{"formula": "hexagonal lanthanum oxide", "case": "F substituting for O, charge 0, spin 1/2, on the O site with 6 La at a mean 2.73 Å, about C3v symmetry, nucleus: La with 7 O at 2.35 to 2.73 Å, 3.88 Å from the atom with the most spin, mean of 3 alike", "xc": "HSE06", "remark": "hardly checked against measurements for such a metal; this charge is never the stable one; the defect's images may have set the spin's place; the orbital term is left out, and may be large; the isotropic part lacks core polarization", "A_iso(¹³⁹La) [MHz]": 2.20, "¹³⁹La dipolar hyperfine term A_dip (A∥ = A_iso + 2A_dip) [MHz]": -0.07}